| crystal | space group | functional | E_f [eV/atom] |
|---|---|---|---|
| triclinic Rb2SnTe3 | P-1, #2 | r²SCAN+rVV10 | -0.83 |
| rhombohedral CoI2SiY2 | R3m, #160 | DFT-r2SCAN | -1.15 |
| Zr2W3Os | R-3m | DFT-r2SCAN | -0.23 |
| tetragonal BaInPbPdRh | P4/nmm, #129 | DFT-r2SCAN | -0.53 |
| orthorhombic B3Hf2 | Cmcm, #63 | DFT-r2SCAN | -0.96 |
| tetragonal K5Se2Te | I4/m, #87 | DFT-r2SCAN | -1.21 |
| cubic O6RaSrTi2 | Pm-3m, #221 | r²SCAN+rVV10 | -3.43 |
| Ni6ZnAl | Fm-3m | DFT-r2SCAN | -0.26 |